{"formula": "tetragonal ordered Sn0.25Si0.25Ge0.5", "sg": "#115", "xc": "HSE", "calculated electronic band gap [eV]": 0.6}